Computed values

DFT (r2SCAN) predicts that wurtzite-phase Ga0.75Sc0.25N in which 2.08% vacancies on the cation sublattice are compensated by 2.08% vacancies on the nitrogen sublattice (stress-free, one quasi-random Ga35Sc12N47 cell, uniform polarization reversal through the layered hexagonal structure) (remark: the same calculation in r2SCAN+rVV10 missed its lab check; real films switch at far lower fields) has a homogeneous-switching coercive field from the path's steepest slope, forward of 28.0 MV/cm and an intrinsic coercive field from the maximum slope of the switching path, backward of 25.7 MV/cm.
DFT-LDA predicts that ZrO2:(La,Ta) in the polar Pca2₁ phase, on 12.5% and 12.5% of cation sites respectively (stress-free, one quasi-random Zr24La4Ta4O64 cell, uniform polarization reversal through the tetragonal structure) (remark: the same calculation in r2SCAN+rVV10 missed its lab check; the polar phase is strongly distorted; real films switch at far lower fields) has a homogeneous-switching coercive field from the path's steepest slope, forward of 6.0 MV/cm and an intrinsic coercive field from the maximum slope of the switching path, backward of 5.9 MV/cm.
r2SCAN+rVV10 gives Ga-doped wurtzite Al0.67Sc0.33N with Ga on 33.3% of cation sites (stress-free, one quasi-random Sc16Al16Ga16N48 cell, uniform polarization reversal through the layered hexagonal structure) (remark: this method missed its lab check; real films switch at far lower fields) a homogeneous-switching coercive field from the path's steepest slope, forward of 16.9 MV/cm and an intrinsic coercive field from the maximum slope of the switching path, backward of 17.2 MV/cm.
DFT (PBEsol) predicts that titanium-doped Hf0.5Zr0.5O2 in the polar Pca2_1 phase, Ti on 6.25% of cation sites ((111) film at -1% biaxial strain, one quasi-random Hf15Zr15Ti2O64 cell, uniform polarization reversal with the polar and spacer layers swapping roles) (remark: the same calculation in r2SCAN+rVV10 missed its lab check; another path to the same state is lower; real films switch at far lower fields) has a homogeneous-switching coercive field from the path's steepest slope, forward of 10.6 MV/cm and an intrinsic coercive field from the maximum slope of the switching path, backward of 10.2 MV/cm.
DFT (PBEsol) gives Gd-doped wurtzite Al0.83Sc0.17N with Gd on 8.33% of cation sites (stress-free, one quasi-random Al36Sc8Gd4N48 cell, uniform polarization reversal through the layered hexagonal structure) (remark: the same calculation in r2SCAN+rVV10 missed its lab check; real films switch at far lower fields) a homogeneous-switching coercive field from the path's steepest slope, forward of 17.0 MV/cm and an intrinsic coercive field from the maximum slope of the switching path, backward of 17.1 MV/cm.
DFT (PBEsol) gives wurtzite-structure AlN containing 12.5 at.% boron and 12.5 at.% yttrium relative to total cations (stress-free, one quasi-random Al36B6Y6N48 cell, uniform polarization reversal through the layered hexagonal structure) (remark: the same calculation in r2SCAN+rVV10 missed its lab check; real films switch at far lower fields) a homogeneous-switching coercive field from the path's steepest slope, forward of 52.8 MV/cm and an intrinsic coercive field from the maximum slope of the switching path, backward of 39.3 MV/cm.
r2SCAN+rVV10 gives wurtzite-structure AlN containing 4.17 at.% zinc and 4.17 at.% silicon relative to total cations (stress-free, one quasi-random Al44Zn2Si2N48 cell, uniform polarization reversal through the layered hexagonal structure) (remark: this method missed its lab check; real films switch at far lower fields) a homogeneous-switching coercive field from the path's steepest slope, forward of 33.8 MV/cm and an intrinsic coercive field from the maximum slope of the switching path, backward of 34.1 MV/cm.
r2SCAN+rVV10 gives wurtzite Al0.75Sc0.25N with Zn on 2.08% of the cation sites and O on 2.08% of the anion sites (stress-free, one quasi-random Al35Sc12ZnN47O cell, uniform polarization reversal through the layered hexagonal structure) (remark: this method missed its lab check; real films switch at far lower fields) a homogeneous-switching coercive field from the path's steepest slope, forward of 17.8 MV/cm and an intrinsic coercive field from the maximum slope of the switching path, backward of 17.2 MV/cm.
r2SCAN+rVV10 predicts that Lu-doped wurtzite Al0.67Sc0.33N with Lu on 8.33% of cation sites (stress-free, one quasi-random Al28Sc16Lu4N48 cell, uniform polarization reversal through the layered hexagonal structure) (remark: this method missed its lab check; real films switch at far lower fields) has a homogeneous-switching coercive field from the path's steepest slope, forward of 11.2 MV/cm and an intrinsic coercive field from the maximum slope of the switching path, backward of 10.8 MV/cm.
DFT-LDA gives polar orthorhombic (Pca21) ZrO2 with Ce on 6.25% of the cation sites ((111) film at +3% biaxial strain, one quasi-random Zr30Ce2O64 cell, uniform polarization reversal through the tetragonal structure) (remark: the same calculation in r2SCAN+rVV10 missed its lab check; probably an upper bound; the tetragonal structure is distorted; real films switch at far lower fields) a homogeneous-switching coercive field from the path's steepest slope, forward of 11.2 MV/cm and an intrinsic coercive field from the maximum slope of the switching path, backward of 6.9 MV/cm.
DFT (r2SCAN) predicts that polar orthorhombic (Pca21) ZrO2 with Sn on 25% of the cation sites (stress-free, one quasi-random Zr24Sn8O64 cell, uniform polarization reversal through the tetragonal structure) (remark: the same calculation in r2SCAN+rVV10 missed its lab check; real films switch at far lower fields) has a homogeneous-switching coercive field from the path's steepest slope, forward of 20.2 MV/cm and an intrinsic coercive field from the maximum slope of the switching path, backward of 11.5 MV/cm.
DFT (PBEsol) gives Si-doped, O-deficient polar orthorhombic Pca2_1 ZrO2 with Si on 6.25% of cation sites and uncompensated vacancies on 1.56% of O sites (stress-free, one quasi-random Zr30Si2O63 cell, uniform polarization reversal through the tetragonal structure) (remark: the same calculation in r2SCAN+rVV10 missed its lab check; real films switch at far lower fields) a homogeneous-switching coercive field from the path's steepest slope, forward of 25.0 MV/cm and an intrinsic coercive field from the maximum slope of the switching path, backward of 9.7 MV/cm.